DFT results

crystal & space group & method & logarithmic derivative of the magnetic moment with respect to volume & bulk modulus (K) [GPa] \\
\hline
intermetallic Ti4VAu3 & P4/mmm & r2SCAN & 3.92 & 136 \\